Computed values

hydrolysis of the Si–O bond in the SiO2 cluster model SiF3-OSi(OH)3 by H2O in aqueous solution, 1 further explicit water, in pure water, associative path by ωB97M-V/C-PCM//B3LYP-D4 (remark: this method missed its lab check) → Gibbs energy of the fourth transition state relative to the separated reactants (Si-O breaks, 25 °C) 40.0 kJ/mol, Gibbs energy of the product complex relative to the separated reactants (25 °C) 29.3 kJ/mol
the aqueous cleavage of the Si-O bond of Si(OSiH3)F2-OSiH3 (a cluster model of SiO2) by F⁻, 4 further explicit waters, etchant at 1 mol/L, associative path by PBE0-D3(BJ)/SMD//B3LYP-D4 (remark: this method missed its lab check; in ωB97M-V/SMD it lies below a neighboring minimum, so is no barrier from that side) → Gibbs energy of the fourth transition state relative to the separated reactants (Si-O breaks, 25 °C) 35.1 kJ/mol